Calculated properties

Calculations on B4P2AsSb (R3m) with r2SCAN yield a harmonic mean of the directional hole effective masses of 0.279 m0.
With r2SCAN, we obtain for Au2MgSiSSe3 (Cm) a harmonic mean of the directional hole effective masses of 0.502 m0.
With PBEsol, we obtain for InYOSe2 (P4/nmm) (remark: doubtful) a harmonic mean of the directional hole effective masses of 0.445 m0.
Calculations on InAgMg2Se4 (I-42m) with EV93 yield a harmonic mean of the directional hole effective masses of 0.512 m0.
Calculations on Ca3NF3 (Pm-3m) with r2SCAN yield a harmonic mean of the directional hole effective masses of 0.686 m0, a shear modulus (VRH average) of 57.22 GPa, an E_VRH of 139.4 GPa, an elastic constant C11 of 183.0 GPa and an elastic constant C12 of 32.02 GPa.
Calculations on NaHClBr (Cm) with r2SCAN yield a harmonic mean of the directional hole effective masses of 1.894 m0.
Calculations on MnK2F2Cl4 (I4/mmm) with PBEsol (remark: doubtful) yield a harmonic mean of the directional hole effective masses of 1.230 m0.
With r2SCAN, we obtain for Mg2GeSiSb4 (I-4) a harmonic mean of the directional hole effective masses of 0.170 m0.